First-principles data

Calculations on LiAlS2 (space group Pmc21) with DFT-r2SCAN yield a reflectance at 58.4 nm by TDDFT of 6.5 %, a reflectance at 30.4 nm by TDDFT of 0.16 %, a depth of absorption at 58.4 nm by TDDFT of 26.9 nm, a depth of absorption at 30.4 nm by TDDFT of 477.3 nm and a depth of absorption at 30.4 nm over that at 58.4 nm of 17.8. Calculations on the magnesium sulfide MgS₂ (space group Pnma) with DFT-r2SCAN yield a reflectance at 58.4 nm by TDDFT of 8.9 %, a reflectance at 30.4 nm by TDDFT of 0.18 %, a depth of absorption at 58.4 nm by TDDFT of 22.3 nm, a depth of absorption at 30.4 nm by TDDFT of 401.6 nm and a depth of absorption at 30.4 nm over that at 58.4 nm of 18.0. With DFT-r2SCAN, we obtain for intermetallic K₇Li₄Ca₄Ag₄ (space group I4/mmm) a reflectance at 58.4 nm by TDDFT of 0.50 %, a reflectance at 30.4 nm by TDDFT of 0.36 %, a depth of absorption at 58.4 nm by TDDFT of 37.7 nm and a depth of absorption at 30.4 nm by TDDFT of 35.2 nm. Calculations on Ru₂BH (space group P6₃/mmc) with DFT-r2SCAN yield a reflectance at 58.4 nm by TDDFT of 36.7 %, a reflectance at 30.4 nm by TDDFT of 1.42 %, a depth of absorption at 58.4 nm by TDDFT of 4.4 nm and a depth of absorption at 30.4 nm by TDDFT of 18.3 nm. Calculations on intermetallic W₃Pt (space group P2₁/m) with DFT-r2SCAN yield a reflectance at 58.4 nm by TDDFT of 39.2 %, a reflectance at 30.4 nm by TDDFT of 0.90 %, a depth of absorption at 58.4 nm by TDDFT of 4.7 nm and a depth of absorption at 30.4 nm by TDDFT of 12.9 nm. Calculations on RhIrBeB2 (space group P4/nmm) with DFT (LDA) yield a reflectance at 58.4 nm by TDDFT of 30.2 %, a reflectance at 30.4 nm by TDDFT of 1.74 %, a depth of absorption at 58.4 nm by TDDFT of 5.7 nm and a depth of absorption at 30.4 nm by TDDFT of 18.2 nm. With DFT-r2SCAN, we obtain for intermetallic TcOs₃Pt₂Be₂ (space group P4mm) a reflectance at 58.4 nm by TDDFT of 32.2 %, a reflectance at 30.4 nm by TDDFT of 1.25 %, a depth of absorption at 58.4 nm by TDDFT of 4.4 nm and a depth of absorption at 30.4 nm by TDDFT of 16.7 nm. With DFT (LDA), we obtain for intermetallic RhIr (space group P4/mmm) a reflectance at 58.4 nm by TDDFT of 28.9 %, a reflectance at 30.4 nm by TDDFT of 2.28 %, a depth of absorption at 58.4 nm by TDDFT of 3.8 nm and a depth of absorption at 30.4 nm by TDDFT of 13.6 nm. With DFT-r2SCAN, we obtain for Os₄ReW₂SiB₂ (space group P4/mbm) a reflectance at 58.4 nm by TDDFT of 38.8 %, a reflectance at 30.4 nm by TDDFT of 0.71 %, a depth of absorption at 58.4 nm by TDDFT of 4.7 nm and a depth of absorption at 30.4 nm by TDDFT of 20.6 nm. Calculations on elpasolite cesium sodium lanthanum bromide with DFT (LDA) yield a reflectance at 58.4 nm by TDDFT of 4.1 %, a reflectance at 30.4 nm by TDDFT of 0.34 %, a depth of absorption at 58.4 nm by TDDFT of 13.7 nm, a depth of absorption at 30.4 nm by TDDFT of 107.5 nm and a depth of absorption at 30.4 nm over that at 58.4 nm of 7.9. With DFT-r2SCAN, we obtain for Mo₄Ti₃B₈C₂ (space group Immm) a reflectance at 58.4 nm by TDDFT of 33.8 %, a reflectance at 30.4 nm by TDDFT of 1.64 %, a depth of absorption at 58.4 nm by TDDFT of 6.5 nm and a depth of absorption at 30.4 nm by TDDFT of 9.7 nm. With DFT (LDA), we obtain for the molybdenum hydride Mo₂H (space group P-31m) a reflectance at 58.4 nm by TDDFT of 43.2 %, a reflectance at 30.4 nm by TDDFT of 5.78 %, a depth of absorption at 58.4 nm by TDDFT of 5.2 nm and a depth of absorption at 30.4 nm by TDDFT of 4.9 nm.